Within PBE, the (001) surface plane of ZrPtSi [Pnma, No. 62] (slab thickness = 15.2 Å) is found to have a mean distance to the nearest neighbour of 2.578 Å, a distance between the film's outermost nuclei of 13.84 Å and a shortest distance between two atoms of 2.433 Å.

Within PBE, the (010) surface of FeCoB2 [Amm2] (8.6 Å film) is found to have a mean distance to the nearest neighbour of 1.938 Å, a distance between the film's outermost nuclei of 7.088 Å and a shortest distance between two atoms of 1.768 Å.